DFT results

| compound | space group | system | theory | remark | result |
|---|---|---|---|---|---|
| NbGaF6 | P-1 | - | HSE06 | - | calculated bandgap energy 3.93 eV |
| L21 MnNi2Sn(110) | - | 8.4 Å film | PBEsol | - | density of states within about 0.2 eV of the Fermi energy 0.626 states/eV per atom; spin polarization near the Fermi level -31.23 %; maximum local spin moment 3.783 μB |
| W3Mo2Ni | Amm2 | (010) surface, 8.1 Å film | HSE06 | - | E_vac − E_F 4.07 eV |
| CaNi4Sn2 | I4/mcm | (101) surface, 8.1 Å film | CHGNet 0.3.0 (machine-learned potential) | - | E_surf 0.92 J m⁻² |
| zirconium vanadium copper germanide (ZrVCu2Ge4) | P4mm | In-on-Ge substitution (next to 4 Cu and 4 V), 1 in 16 | vdW-DF3-opt1 | doubtful: it includes the strain energy of another functional's geometry | substitution energy 0.65 eV |
| cesium aluminum selenide (CsAlSe2) | C2/c | - | LDA | - | calculated bandgap energy 2.45 eV |
| magnesium platinum boride (Mg2Pt6B) | P4/mmm | neutral vacant Pt site (14-fold site), 36-atom cell, from the pure elements | PBEsol | - | defect formation enthalpy ΔH_f 0.66 eV |
| Cs2H6Si(110) | Fm-3m | 11.8 Å film | HSE06 | - | electron affinity (EA) 1.61 eV |